Y4Ni2Si3Ge [Cm] was studied in PBEsol (remark: doubtful: the run may have ended in a false, metastable or unconverged electronic or spin state), where its spin polarization around the Fermi energy equals 0.65 % and its highest spin moment of any atom equals 0.018 Bohr magnetons. Within vdW-DF-cx, Se substituting for Te in GeBiTe3 [P-31m] (1 in 18) (remark: doubtful: it includes the strain energy of another functional's geometry) is found to have an energy of substitution of -0.31 eV.